formula, case, functional, remark, isotropic part of the ²⁹Si hyperfine tensor [MHz], ²⁹Si anisotropic HFCC A_aniso (A∥ = A_iso + 2A_aniso) [MHz]
diamond cubic Si, "substitutional Cd dopant, charge 0, spin 1, about C3v symmetry, nucleus: Si with 4 Si at 2.36 Å, 3.73 Å from the atom with the most spin, mean of 6 alike", r2SCAN on HSE06 geometries, the ground state is unsure; the isotropic part lacks core polarization, -9.86, -2.40